Calculated properties

Formula & Space group & Functional & Debye temperature derived from elastic moduli [K] \\
\hline
monoclinic Tl2AlF6 & No. 12 & PBEsol & 203.3 \\